First-principles data

| Crystal | Space group | Functional | Remark | Formation energy [eV/atom] |
|---|---|---|---|---|
| Si6H22N2O6P2 | P21/c | r²SCAN+rVV10 | doubtful: it includes the strain energy of another functional's geometry | -0.59 |
| ordered Sn0.0625Ge0.875Si0.0625 | P3m1 | hybrid DFT (HSE06) | doubtful: it includes the strain energy of another functional's geometry | 0.03 |